crystal & space group & functional & remark & energy relative to the P21/c phase [meV per atom] \\
\hline
C$_6$N$_4$ & Pm-3m, cubic & OFR2 & doubtful: it includes the strain energy of another functional's geometry & -347.6 \\
YTaN$_2$O & P3$_2$21, trigonal & DFT (LDA) & doubtful: it includes the strain energy of another functional's geometry & 76.23 \\
AuS & Fm-3m, cubic & MACE-MPA-0 (machine-learned potential) & doubtful: it includes the strain energy of another functional's geometry & 178.0 \\
PtSe$_2$ & P6$_3$/mmc, hexagonal & hybrid DFT (HSE06) & doubtful: it includes the strain energy of another functional's geometry & 450.8 \\
La$_2$ZnPtO$_6$ & C2/m, monoclinic & hybrid DFT (HSE06) & doubtful: it includes the strain energy of another functional's geometry & 18.16 \\
Cl & Cmce, orthorhombic & DFT (r2SCAN) & doubtful: it includes the strain energy of another functional's geometry & -7.72 \\
BF$_2$ & P4$_2$/mnm, tetragonal & TM & doubtful: it includes the strain energy of another functional's geometry & 1203 \\
Cs$_2$HfO$_3$ & Cmcm, orthorhombic & DFT (PBEsol) & - & -98.18 \\